Computed values

When a neutral Zr-on-Hf antisite defect in hexagonal SnZrHfN [P-6m2, #187] (calculated in a cell of 32 atoms) is calculated with hybrid DFT (HSE06), the density of states within about 0.4 eV of the Fermi level is 0.371 states/eV per atom.
When a C-on-N substitution (site 4 of 8) in trigonal Mo3NbN4 [P3m1, #156] (doped with 12.5% carbon) is calculated with rMS-RPBEl, the density of states within about 0.4 eV of the Fermi level is 0.403 states/eV per atom.
We ran DFT (r2SCAN) on orthorhombic Ag3Cu3Sc4 [Amm2, #38] and found that its density of states within about 0.4 eV of the Fermi level is 0.605 states/eV per atom, its shear modulus (Hill average) is 35.72 GPa, its Young's modulus (Hill average) is 95.57 GPa, its energy of mixing from Sc2Ag3 and Sc2Cu3 in the I4/mmm structure is 29.61 meV/atom, its Poisson's ratio (Hill average) is 0.338 and its longitudinal speed of sound in a polycrystal is 4.705 km/s.
When an As-on-Ge substitution in cubic AlTa6Ge [Pm-3, #200] (1 of 4 replaced) is calculated with DFT (r2SCAN), the density of states within about 0.4 eV of the Fermi level is 0.971 states/eV per atom.
When a neutral B interstitial defect in tetragonal AuCo2Se4 [I41/amd, #141] (calculated in a cell of 28 atoms) is calculated with hybrid DFT (HSE06), the density of states within about 0.4 eV of the Fermi level is 0.185 states/eV per atom.
We ran hybrid DFT (HSE06) on a Sn-on-Ga substitution (9-fold site) in hexagonal Ga4Co2Hf3 [P-6, #174] (doped with 8.33% tin) and found that its density of states within about 0.4 eV of the Fermi level is 0.321 states/eV per atom.
We ran hybrid DFT (HSE06) on orthorhombic Ni2YbAs2 [Fmmm, #69] and found that its density of states within about 0.4 eV of the Fermi level is 0.359 states/eV per atom.
When rhombohedral Sc7CBr12 [R3, #146] is calculated with rev-vdW-DF2, the density of states within about 0.4 eV of the Fermi level is 0.411 states/eV per atom.